Computed values

Crystal, Case, Functional, Remark, Result
bare (110) face of tungsten, "reaction [C4H9S]* + HfI4 → I* + [C4H9S]HfI3 at a full inhibitor layer of butanethiol (bound by BuSH → C4H9S* + ½ H2; 6.1 per nm²), less one molecule per cell,, 1.48 nm² supercell", optB88-vdW//r2SCAN+rVV10, not checked against measurements; the reference layer relaxed to a lower form, "reaction energy from the separated reactants to the adsorbed products 0.33 eV; overall reaction energy, separated reactants to separated products 1.15 eV"
"aminated (001) surface of monoclinic HfO₂ with bridging NH₂ and OH densities of 3.8 and 3.8 nm⁻², respectively", "reaction O-H* + Ru(tmm)(CO)3 → O-Ru(CO)3(tmm·H)* (Ru(tmm)(CO)3 = tricarbonyl(trimethylenemethane)ruthenium), 1.06 nm² supercell", optB88-vdW//r2SCAN+rVV10, r2SCAN+rVV10 missed its lab check on barriers; a lower path may exist; crowded by its periodic images; the slab has a lower form, TS energy relative to separated reactants 1.77 eV
bare Ru(0001), "(cyclopentadienyl)tris(dimethylamido)hafnium adsorbed on a full inhibitor layer of butyltrihydroxysilane (bound by Si(nBu)(OH)3 → SiC4H11O3* + ½ H2; 5.1 per nm²), 1.57 nm² cell, gas at 10 Pa", transition-state theory on r2SCAN+rVV10, not checked against measurements; with estimated vibrations, "common logarithm of the fraction of sites occupied by the intact molecule at equilibrium at 250 °C, disregarding reactions -9.3"
a-SiO₂ (4.1 OH/nm²), "H2O adsorbed on a full inhibitor layer of butyltrihydroxysilane (bound by Si(nBu)(OH)3 + H* → SiC4H11O2* + H2O; 2.8 per nm²), cell footprint 1.45 nm², gas pressure set to 10 Pa", transition-state theory on HSE06-D3(BJ)//r2SCAN+rVV10, r2SCAN+rVV10 missed its lab check on layers' densities and losses; one patch of a glass that a learned potential made; the slab has a lower form, "common logarithm of the fraction of sites occupied by the intact molecule at equilibrium at 250 °C, disregarding reactions -5.1"
bare Cu(111), "reaction [C6H4N3]* + Ru(tmm)(CO)3 → [C6H4N3]Ru(tmm)(CO)2* + CO (Ru(tmm)(CO)3 = tricarbonyl(trimethylenemethane)ruthenium) at a full inhibitor layer of benzotriazole (bound by benzotriazole → C6H4N3* + ½ H2; 4.7 per nm²), less one molecule per cell,, 1.48 nm² cell, gas at 10 Pa", transition-state theory on optB88-vdW//r2SCAN+rVV10, not checked against measurements; with estimated vibrations, "log10 of the site-normalised net rate (s⁻¹) at 150 °C, parallel reactions not considered -20.9; log10 of the site-normalised net rate (s⁻¹) at 250 °C, parallel reactions not considered -17.1; log10 of the site-normalised net rate (s⁻¹) at 350 °C, parallel reactions not considered -14.5"
Si(100)-(2×1) with one Si–NH₂ and one Si–H per dimer and all Si–NH₂ sites along the same edge of the row, "reaction N-H* + MoO2Cl2 → N-MoO2Cl* + HCl, 1.18 nm² supercell", HSE06-D3(BJ)//r2SCAN+rVV10, r2SCAN+rVV10 missed its lab check on barriers, activation energy from the adsorbed state 0.51 eV; TS energy relative to separated reactants -0.83 eV
amorphous Si₃N₄ with surface densities of 4.3 NH₂ and 4.3 NH per nm², "reaction [C7H5O2]* + Hf(NMe2)4 → NMe2* + [C7H5O2]Hf(NMe2)3 (Hf(NMe2)4 = tetrakis(dimethylamido)hafnium) at a full inhibitor layer of benzoic acid (bound by PhCOOH + NH2* → C7H5O2* + NH3; 4.3 per nm²), less one molecule per cell,, cell footprint 1.16 nm², gas pressure set to 10 Pa", transition-state theory on HSE06-D3(BJ)//r2SCAN+rVV10, "not checked against measurements; from a constrained structure, not a true saddle; its edge-sharing tetrahedra may be unusually reactive; one patch of a glass that a learned potential made; the final products' energy is unknown; the slab has a lower form; with estimated vibrations", "log10 of the site-normalised net rate (s⁻¹) at 150 °C, parallel reactions not considered -54.0; log10 of the site-normalised net rate (s⁻¹) at 250 °C, parallel reactions not considered -45.0; log10 of the site-normalised net rate (s⁻¹) at 350 °C, parallel reactions not considered -38.8"
clean TiN(100) surface, "inhibitor layer of tris(dimethylamino)(methyl)silane (bound by SiMe(NMe2)3 → SiC7H20N3* + ½ H2), 1.78 nm² supercell", rev-vdW-DF2//r2SCAN+rVV10, r2SCAN+rVV10 missed its lab check on layers' densities and losses; its electronic state is in doubt; this layer may not form, "saturation packing density, limited by available sites or by a loss of over 0.5 eV in energy gain relative to the first molecule 1.1 molecules per nm²"
bare (110) face of molybdenum, "reaction C8H17S* + H2 → OctSH + H* at a full inhibitor layer of 1-octanethiol (bound by OctSH → C8H17S* + ½ H2; 5.9 per nm²), 1.54 nm² supercell", rev-vdW-DF2//r2SCAN+rVV10, r2SCAN+rVV10 missed its lab check on layers' densities and losses; a higher saddle may lie on the way, TS energy relative to separated reactants 0.73 eV; largest E_a from a path minimum 1.73 eV
"bare cubic TaN(100), distorted", "reaction HfCl4 → HfCl3* + Cl* at a full inhibitor layer of ethanol (bound by EtOH → C2H5O* + ½ H2; 7.8 per nm²), 1.54 nm² cell", optB88-vdW//r2SCAN+rVV10, "not checked against measurements; from a constrained structure, not a true saddle; its electronic state is in doubt; the ideal slab's distortion is peculiar to this cell", TS energy relative to separated reactants 3.17 eV; activation energy from the adsorbed state 3.65 eV
"O(0.5 ML, 3-fold hollow, 2×1)/Mo(110) versus a-SiO₂ with 4.1 OH/nm²", "initial uptake of tricarbonyl(trimethylenemethane)ruthenium with no inhibitor, precursor gas at 10 Pa", transition-state theory on optB88-vdW//r2SCAN+rVV10 (no better than guessing on published processes), "r2SCAN+rVV10 missed its lab check on sticking probabilities; first steps on ideal surfaces, not a film's selectivity; one patch of a glass that a learned potential made; the limits are for a further step that takes 1 s or no time; the reference surface relaxed to a lower form; the slab has a lower form; this approach missed its lab check on selectivity; uptake on O-covered Mo is rough", "lower limit of log10 of the uptake rate on O-precovered Mo divided by that on SiO₂ at 150 °C -1.8; lower limit of log10 of the uptake rate on O-precovered Mo divided by that on SiO₂ at 250 °C -1.4; lower limit of log10 of the uptake rate on O-precovered Mo divided by that on SiO₂ at 350 °C -1.1; upper-bound estimate of lg[R(O-covered Mo)/R(SiO₂)], T = 150 °C 3.4; upper-bound estimate of lg[R(O-covered Mo)/R(SiO₂)], T = 250 °C 4.9; upper-bound estimate of lg[R(O-covered Mo)/R(SiO₂)], T = 350 °C 6.3"
"uncovered Mo(110) compared with hydroxyl-covered monoclinic ZrO₂(-111), bridging OH density 4.5 nm⁻²", "initial uptake of bis(acetylacetonato)dioxomolybdenum with no inhibitor, precursor gas at 10 Pa", transition-state theory on r2SCAN+rVV10 (no better than guessing on published processes), "this method missed its lab check on sticking probabilities; first steps on ideal surfaces, not a film's selectivity; this approach missed its lab check on selectivity; uptake on Mo(110) may be too high", base-10 logarithm of the uptake rate on Mo(110) relative to ZrO₂ at 150 °C 0.0; base-10 logarithm of the uptake rate on Mo(110) relative to ZrO₂ at 250 °C 0.0; base-10 logarithm of the uptake rate on Mo(110) relative to ZrO₂ at 350 °C 0.0
"wurtzite CoO(0001) with 5.7 bridging OH per nm² (a model of cobalt's native oxide), carrying the product of O-H* + RuCpEt(CO)2 → O-RuEt(CO)2* + CpH", "H2 adsorbed, 1.40 nm² supercell", transition-state theory on HSE06-D3(BJ)//r2SCAN+rVV10, not checked against measurements, Arrhenius activation energy of molecular desorption at 250 °C 0.05 eV; log10 of the rate constant for non-dissociative desorption in s⁻¹ at 150 °C 12.5; log10 of the rate constant for non-dissociative desorption in s⁻¹ at 250 °C 12.6; log10 of the rate constant for non-dissociative desorption in s⁻¹ at 350 °C 12.7; log10 of the rate constant for non-dissociative desorption in s⁻¹ at 450 °C 12.7
bare (111) face of platinum, "reaction MoCl5 → MoCl4* + Cl* at a full inhibitor layer of butanethiol (bound by BuSH → C4H9S* + ½ H2; 5.4 per nm²), less one molecule per cell,, 1.67 nm² supercell", r2SCAN+rVV10, "not checked against measurements; from a constrained structure, not a true saddle; the inhibitors move aside, over an unknown barrier", "TS energy relative to separated reactants -0.99 eV; activation energy from the adsorbed state 0.74 eV; ΔE‡ shift of the TS level by the inhibitor (inhibited − uninhibited, best site on each) 2.12 eV"